Task: estimate the r²SCAN+rVV10 result for Cd2InTe2I3 (P3m1).
Answer: E$_{form}$ -0.58 eV/atom

Task: estimate the r²SCAN+rVV10 result for HgGaAlSe$_{4}$ (I$\bar{4}$, #82).
Answer: E$_{form}$ -0.69 eV/atom

Task: estimate the r²SCAN+rVV10 result for Cs$_{2}$InNbS$_{4}$ (I$\bar{4}$2m, #121).
Answer: E$_{form}$ -1.21 eV/atom

Q: What does r²SCAN+rVV10 give for ZnSnS$_{3}$ (R3m, #160)?
A: The E$_{form}$ is -0.60 eV/atom.

Q: What does r²SCAN+rVV10 give for Pd$_{4}$Ga$_{3}$Si (R3, #146)?
A: The E$_{form}$ is -0.63 eV/atom.

Task: estimate the r²SCAN+D4 result for Bi$_{2}$S$_{3}$ (P$\bar{3}$m1, #164).
Answer: E$_{form}$ -0.42 eV/atom
In the lab, Bi2S3 (bismuthinite, Pnma) shows a formation enthalpy of -143.1 kJ/mol.

Q: What does r2SCAN meta-GGA give for Pb$_{2}$ZnTeO$_{6}$ (R$\bar{3}$, #148)?
A: The E$_{form}$ is -1.30 eV/atom.

Q: What does r²SCAN+rVV10 give for TaC$_{2}$O$_{4}$ (Cm, #8)?
A: The E$_{form}$ is -1.72 eV/atom.

Q: What does r²SCAN+rVV10 give for CrB-type NiB?
A: The E$_{form}$ is -0.26 eV/atom.
In experiments on it, the formation enthalpy is -46.4 kJ/mol (orthorhombic, 298 K).

Task: estimate the r²SCAN+rVV10 result for Cs$_{2}$S (P$\bar{3}$m1, #164).
Answer: E$_{form}$ -1.15 eV/atom
In the lab, Cs2S (Pnma) shows a formation enthalpy of -87 kcal/mol (298 K).

Task: estimate the r2SCAN meta-GGA result for Y4PdTe4 (P-43m).
Answer: E$_{form}$ -1.34 eV/atom

Q: What does r²SCAN+rVV10 give for MgZnSbN$_{3}$ (Cmc2$_{1}$, #36)?
A: The E$_{form}$ is -0.28 eV/atom.